Calculated properties

cubic NbAlO₄ (space group F4̄3m) | LDA | calculated band gap: 5.00 eV
tetragonal AgPtCd₂ (space group P4/mmm), on the lattice of Mg2PtAg | WC | calculated band gap: 0.00 eV